DFT results

Within r2SCAN + Boltzmann transport with a constant relaxation time, hexagonal Ta2N (P-31m) (geometry optimized at the r²SCAN level) (remark: this method missed its lab check on Hall coefficients for a constant mean free path; so anisotropic that a polycrystal's value can lie far from the mean) is found to have a normal Hall coefficient at 295 K (low field along a, negative for n-type conduction) of -1.98 ×10⁻¹⁰ m³/C, a low-field ordinary RH (295 K, H ∥ c) of 1.36 ×10⁻¹⁰ m³/C and an ordinary Hall effect (OHE) coefficient averaged over orientations at 295 K (weak field, negative for electrons) of -0.862 ×10⁻¹⁰ m³/C.

Within r2SCAN ΔSCF on r2SCAN+rVV10 geometries, an O atom (in C5MoO5; bonded to C; 5.4 Å above the adsorbate-free surface's top heavy atom) of the adsorbed product of the step Mo(CO)6 → Mo(CO)5* + CO on β-Si3N4(0001) with 6.0 NH2 and 6.0 NH per nm² (coverage 0.67 per nm²) (remark: not checked against measurements; the product may have lower forms) is found to have a core-level O 1s binding-energy shift (relative to O bonded to C in gaseous hexacarbonylmolybdenum) of -3.14 eV, an initial-state part of the O 1s shift (relative to O bonded to C in gaseous hexacarbonylmolybdenum) of -2.31 eV and a final-state (screening) part of the O 1s shift (relative to O bonded to C in gaseous hexacarbonylmolybdenum) of -0.83 eV.

Within HSE06 on r2SCAN geometries, an O atom (bonded to 1 In and 2 Ga; 2.18 Å from the defect) at interstitial H (charge +1; as a hydroxyl; nearest metals In at 2.4 Å, In at 2.5 Å, In at 2.6 Å, Ga at 3.1 Å and In at 3.1 Å) in amorphous In-Ga-Zn oxide (In:Ga:Zn = 3:1:1) (remark: such values missed their lab check; a learned potential made the glass) is found to have an electric quadrupole coupling constant C_Q of the O-17 nucleus of 3.98 MHz.

the Ge–H bond-breaking reaction of SiGe with HF in aqueous media (cluster model: GeH(SiH3)(OH)–H) (microsolvated by 3 extra waters, 1 mol/L etchant, associative route) was studied in ωB97M-V/C-PCM//B3LYP-D4 (remark: this method missed its lab check; ωB97M-V's barriers for Ge and SiGe are far above those from measured etch rates), where its Gibbs free energy of activation ΔG‡ at 25 °C for the greatest climb from the reactants or any previously reached minimum equals 132.2 kJ mol⁻¹ and its log10(k_Eyring/s⁻¹) per bond at 25 °C with 1 mol/L etchant equals -10.4.

one Sc atom adsorbed on free-standing monolayer graphene with a pentagon-heptagon grain boundary of tilt angle 21.8° (at its landing site) was studied in r2SCAN+rVV10 (remark: this method missed its lab check), where its distance of the atom from the monolayer mid-plane equals 1.63 Å.

Sb-substituted wurtzite GaN (33.3% cation-site substitution) (zero stress, single Ga32Sb16N48 SQS, monodomain state) was studied in HSE06 hybrid DFT (remark: the same calculation in r2SCAN+rVV10 missed its lab check; functionals disagree widely), where its piezoelectric modulus d33 equals -18.9 pm/V and its d33,f (clamped film, along c) equals -18.81 pm/V.

the surface reaction CH3C(C)CC(CH)CH2* + O* ⟶ CH2C(C)CC(CH)CH2* + OH* on the Ru(10-15) slab was studied in RPBE//rev-vdW-DF2, where its activation barrier with respect to the separately adsorbed reactants equals 1.46 eV.

A surface O atom (bonded to 2 H and Zr; donating an H bond to O; 0.9 Å above the adsorbate-free surface's top heavy atom) beside reacted BuPO3H2 (split into C4H10O3P (on Zr) and H (on O)) on hydroxylated m-ZrO2(-111) at a bridging OH coverage of 4.5 nm⁻² (adsorbed at an areal density of 0.75/nm²) was studied in HSE06 ΔSCF on r2SCAN+rVV10 geometries (remark: its lab check passed, but had no case like this; other products may be lower), where its O 1s binding energy (referenced to the vacuum level of the adsorbate-free surface, calibrated to one measured line) equals 537.97 eV and its EB(O 1s) − EB(substrate O 1s) equals 3.34 eV.

Bis(cyclopentadienyl)ruthenium adsorbed on a full inhibitor layer of (dimethylamino)trimethylsilane (bound by SiMe3(NMe2) + H* → SiC3H9* + C2H7N; 2.8 per nm²), less one molecule per cell, on amorphous SiO2 with 4.1 OH per 100 Å² of surface (cell footprint 1.45 nm²) was studied in transition-state theory on r2SCAN+rVV10 (remark: not checked against measurements; one patch of a glass that a learned potential made; the slab has a lower form; with estimated vibrations), where its Arrhenius activation energy Ea,des for desorption of the intact molecule, T = 250 °C equals 0.58 eV, its log10 A (s⁻¹), molecular desorption, 250 °C equals 16.3, its decadic logarithm of the molecular desorption rate constant in s⁻¹ at 150 °C equals 9.3, its decadic logarithm of the molecular desorption rate constant in s⁻¹ at 250 °C equals 10.7 and its decadic logarithm of the molecular desorption rate constant in s⁻¹ at 350 °C equals 11.6.

A free-standing (100) nanofilm (thickness 1.04 nm) of Al1 Ru1 (Pm-3m) (thickness 7 atomic layers, two Al-terminated surfaces, plus an ordered top-side F adlayer, areal density 5.6 at./nm²) was studied in r2SCAN meta-GGA, where its geometry-optimised interlayer separation (layers 1 and 2 from the top) equals 1.353 Å, its geometry-optimised interlayer separation (layers 2 and 3 from the top) equals 1.527 Å and its geometry-optimised interlayer separation (layers 3 and 4 from the top) equals 1.493 Å.

Within DFT-LDA, a stack of α-In2Se3 (fourfold side down), α-In2Se3 (fourfold side up) and α-In2Se3 (fourfold side down) (bottom to top) in AbBcA BaCcB CaAbC stacking (stacking listed bottom to top, anions in uppercase) (remark: not checked against measurements; the LDA lacks long-range dispersion) is found to have an interlayer binding energy per van der Waals gap of 10.79 meV/Å².

Within HSE06 hybrid DFT, a bismuth atom occupying an aluminum lattice site in CuAu-ordered GaAlAs₂ (P-4m2) (an ordered alloy) (remark: a further charge may be stable) is found to have a q_max (stable charge states) of 2 e and a lowest thermodynamically stable charge state of 0.00 e.

Within RPBE//rev-vdW-DF2, the reaction AlH(CH3)I* → Al(CH3)I* + H* on Al-terminated Al3Ta(110) (remark: this method puts whole depositions too far uphill) is found to have a reaction energy for separately adsorbed reactants and products of 0.61 eV.

Within rev-vdW-DF2, the reaction CH3C(C)NCCHN* → CH3C(C)NC* + HCN* on Al/Co-terminated CoAl(110) (remark: not checked against measurements; the program warned about an electronic state) is found to have a reaction energy for separately adsorbed reactants and products of -0.44 eV.

Within scalar-relativistic r2SCAN, the Se + Tl system (two neutral atoms in free space) (lowest-energy spin-unrestricted solution found) is found to have a difference between the numbers of majority- and minority-spin electrons at 1.5 Å of 1, a difference between the numbers of majority- and minority-spin electrons at 1.6 Å of 1, a difference between the numbers of majority- and minority-spin electrons at 1.8 Å of 1, a difference between the numbers of majority- and minority-spin electrons at 2 Å of 1 and a difference between the numbers of majority- and minority-spin electrons at 2.2 Å of 1.

Within ωB97M-V/SMD//B3LYP-D4, the aqueous cleavage of the Si-O bond of Si(OSiH3)2(NH2)-OSiH3 (a cluster model of silicon oxynitride) by HF (3 further explicit waters, etchant at 1 mol/L, associative path) (remark: this method missed its lab check; the vibrations don't confirm a saddle) is found to have a Gibbs free energy of the fourth transition state (Si-O bond cleavage) relative to the separated reactants at 25 °C of 7.8 kJ mol⁻¹.

Within r2SCAN meta-GGA, an unsupported nanowire of diameter 0.58 nm with its axis along [2-1-10], made of Pd2 Si1 (P-62m) (12 atoms per unit cell, composition Pd8Si4, T = 300 K, transport along the wire axis) (remark: not checked against measurements; partly reconstructed from the ideal cut; gapped, so only thermal carriers conduct and the value is very unsure) is found to have a Sharvin conductance of 1.14 G₀, a conductance per unit cross-section in the ballistic limit of 0.336 ×10¹⁵ S/m², a (G_bal/A)/(G_bal/A)_bulk of 0.940 and a conductivity ratio σ/σ_bulk assuming equal, constant relaxation times of 0.411.

The antiphase boundary on (110) in BN (F-43m) (after sliding sideways from the ideal structure, under 2% compressive biaxial strain in the plane, repeated every 30 Å) was studied in r2SCAN meta-GGA (remark: not checked against measurements), where its calculated Eg without the fault equals 4.769 eV.

Within PBEsol on rescaled r2SCAN geometries, a free-standing 1.23 nm diameter [100] nanowire of Ir (Fm-3m) (32 atoms per repeat) (remark: this method missed its lab check on elements' work functions) is found to have a WF of 5.11 eV.

Within B3LYP-D4/C-PCM with no outer waters, aqueous-phase HNO2 (singlet, protonated at O; ligand, in any protonation state: nitrite) is found to have an O–H bond length for the most positively charged H of 0.979 Å and a zero-point energy of 52.6 kJ mol⁻¹.

bilayer SnS2 (antiparallel, AbC AcB stacking) (εxx = εyy = +4%, atomic planes listed from the bottom, A/B/C for anions and a/b/c for cations) was studied in rev-vdW-DF2 with spin-orbit coupling (remark: not checked against measurements), where its valence band edge Ev relative to the upper vacuum level (at fractional position 0.43 along the line from Γ to K) equals -6.842 eV, its fraction of the VBM state localized on layer 1 from the bottom equals 51 %, its fraction of the VBM state localized on layer 2 from the bottom equals 49 %, its CBM energy at the M point referenced to the top-surface vacuum level equals -5.697 eV, its layer-resolved CBM weight (layer 1, numbered bottom to top) equals 30 % and its layer-resolved CBM weight (layer 2, numbered bottom to top) equals 70 %.

Within RPBE, interstitial Cl (Cl_i) in Al3 Ni2 (P-3m1) (remark: not checked against measurements; a host atom left its site as it relaxed) is found to have a defect formation energy relative to the lowest-energy Cl site at the Ni-rich limit where a native defect becomes spontaneous of 0.08 eV, a defect formation energy relative to the lowest-energy Cl site at the Al-rich limit where a native defect becomes spontaneous of 0.98 eV and a ΔEf relative to the most stable Cl site (midpoint chemical potentials) of 0.53 eV.

Within r2SCAN on r2SCAN+rVV10 geometries, a Cl atom (bonded to Hf; one of 2 alike) of intact adsorbed HfCl4 on bare, unpassivated (110) GaAs (adsorbed at an areal density of 0.74/nm²) is found to have a Bader charge on Cl in the ground state of -0.57 e, a final-state Bader charge of Cl, including the core-hole charge of 0.09 e and a change in adsorbate Bader electron population from the ground state to the core-hole state (overestimates electron transfer) of 0.28.

gadolinium and niobium co-doped tetragonal-phase ZrO2 (P42/nmc), at 12.5% and 12.5% of cation sites, respectively (stress-free, Zr24Gd4Nb4O64 SQS supercell, one configuration) was studied in DFT-LDA (remark: the same calculation in r2SCAN+rVV10 missed its lab check), where its orientationally averaged static dielectric constant, clamped cell equals 35.5, its ε_min^S (static, smallest principal value) equals 25.6, its middle principal static relative permittivity at fixed strain equals 38.2 and its maximum principal value of the clamped static dielectric tensor (constant strain) equals 42.7.